TaMo2O6 in P42/mnm by HSE06, on the structure from r2SCAN, of the electrons alone, at long wavelengths => HSE06 birefringence 0.301, refractive index from the HSE06 hybrid functional 2.968
Pb2ZrTiO6 in P4mm by G0W0 with spin-orbit coupling => theoretical bandgap 3.60 eV
C6H2F4 in P21/c by vdW-DF2 => theoretical bandgap 3.84 eV
LiSrMgSiN3 in C2/m, (11-1) facet by r²SCAN => surface formation energy 1.11 J/m2
NaCuTiS3 in Pnma by r2SCAN+rVV10 => magnetic moment 0.00 μB/atom
SmIO5 in C2/c by r2SCAN+rVV10 (remark: 4f moments left out) => magnetic moment 0.00 μB/atom
Ba3CdNb2O9 in P-3m1 by r²SCAN (remark: without LO-TO splitting) => highest-frequency Γ mode without LO–TO splitting 816 cm^-1
Cu2GaAlSe4 in I-4 by r2SCAN's bands fitted to HSE06's (with spin-orbit coupling) => HSE06+SOC band gap of the bands used 1.73 eV
Ag4TeSe5 in I4/m by r²SCAN => volume 21.9 Å3/atom
SO2 in Aea2 by r2SCAN+rVV10 => magnetic moment 0.00 μB/atom
Hg2ZnTe3 in Cc, (010) facet by r2SCAN+rVV10 => surface formation energy 0.30 J/m2
Ni7PdSn8 in P-1, (1-10) surface, no spin by r²SCAN => surface formation energy 1.20 J/m2